TiMo3Se8 in Pmm2, neutral Ti-on-Mo antisite (site 3 of 3), 48-atom cell, from the pure elements / hybrid DFT (HSE06) (remark: doubtful: it includes the strain energy of another functional's geometry) / formation energy: -0.48 eV
ordered Nb₂BSn₀.₅Ge₀.₅ in #187 / DFT (r2SCAN) / density of states within about 0.2 eV of the Fermi level: 0.485 states/eV per atom
Ir₂Sn₃ in #15 / r2SCAN+SOC / density of states within about 0.2 eV of the Fermi level: 0.339 states/eV per atom
CoNiCuAl in #216 / r2SCAN+SOC / computed band gap: 0.00 eV
RuRh₂Pt (110) surface in #99, 5.7 Å film / DFT (r2SCAN) / work function: 5.11 eV
rhombohedral KNbO₃, substitutional Zn on the Nb site (ZnNb), 1 in 7 / DFT (r2SCAN) / net spin moment of the cell: 3 μB / largest spin moment on one atom: 0.210 μB
RuAl₁₂ (001) surface in #204, 11.2 Å film / PET-OMat-S (machine-learned potential) / surface energy: 1.01 J/m2
RuIr₂Si₂ (0001) surface in #164, 10.2 Å film / DFT (PBEsol) / work function: 4.96 eV